Calculated properties

formula	symmetry	functional	density [g/cm³]	energy above competing phases [meV/atom]	states at Fermi level [per eV per atom]
tetragonal Pb1 Pt2 Tb2	P4/mbm, no. 127	r²SCAN	13.50	-21	0.45